Computed values

| compound | system | theory | IAO charge on Mo [e] | partial charge of the coordinated H<sub>2</sub>PO<sub>4</sub> group in the intrinsic atomic orbital basis [e] | average intrinsic atomic orbital (IAO) charge per coordinated water molecule [e] | mean q<sub>IAO</sub> per OH ligand [e] | q<sub>IAO</sub>(O<sub>oxo</sub>) [e] | IAO charge on the most positive H [e] |
|---|---|---|---|---|---|---|---|---|
| aqueous [MoO(H2PO4)(OH)2(H2O)2] | distorted octahedral, doublet, ligand bound by 1 phosphoryl O, protonated at phosphoryl O ×2; ligand, in any protonation state: phosphate | ωB97M-V/SMD//B3LYP-D4 with no outer waters | 1.81 | -0.73 | 0.14 | -0.41 | -0.54 | 0.449 |